Computed values

Calculations on La₂YTl₃Se₆ [C2/m] with HSE06 hybrid DFT (remark: doubtful: it includes the strain energy of another functional's geometry) yield a ΔH_mix relative to LaTlSe₂ (R3̄m) and YTlSe₂ (R3̄m) of 4.436 meV per atom.